Simulation summary

formula	space group	case	method	lowest optical phonon frequency at Γ (imaginary shown as negative) [cm⁻¹]
RhCo6	C2/m	-	PET-OMat-S (machine-learned potential)	114.1
V₅Co	Cmmm, no. 65	-	MEAM (force field)	118.0
Pt₂CoAl₂	I4/mmm, no. 139	-	PET-OMat-S (machine-learned potential)	91.97
Mg₆RuS₆O₂	I4/mmm, no. 139	-	PET-OMat-S (machine-learned potential)	-207.4
C6H6Te6	P21/c	-	rVV10	17.02
Ge₂STe	R3m, no. 160	ε_biax = +1.5% in the (0001) plane, all other strains zero	MACE-MPA-0 (machine-learned potential)	55.85
Y₃Li₄Ge₄	Immm, no. 71	-	PET-OMat-S (machine-learned potential)	67.57
Hf₂Cu₂PbSiAs₂	P-4m2, no. 115	-	HSE06	59.20